## Mg₃Pt₁₂Ag (P4/mmm, #123), zinc substitutional on magnesium (ZnMg) (site 1 of 2), 1 of 6 replaced
r²SCAN+SOC results
electronic density of states near the Fermi level (within about 0.4 eV): 0.750 states/eV per atom